LDA gives a neutral Cu-on-Te antisite (next to 3 Ag, 2 Sn and 1 Te) in AgCuSnTe3 (P21/m) (24-atom cell, from the pure elements) (remark: doubtful: it includes the strain energy of another functional's geometry) a formation energy of 1.65 eV.

r2SCAN+D3(BJ) predicts that a neutral tin vacancy (site 1 of 2) in Ti2Sn2SSe7 (#156) (36-atom cell) has a mean outward shift of the defect site's first shell of neighbours of -0.045 Å and a largest shift of a host atom of 0.191 Å.